Computed values

When Na3Fe2S4 in P-1 is calculated with r2SCAN meta-GGA, the ρ is 2.57 g cm⁻³ and the cohesive energy is 3.72 eV atom⁻¹. In experiments on Na3Fe2S4 (Pnma), the density is 2.71 g/cm³ (X-ray density, X-ray diffraction). When Hf3Zr2CoSb3 in P63/mcm is calculated with r2SCAN+rVV10, the magnetic moment is 0.0 Bohr magnetons per atom.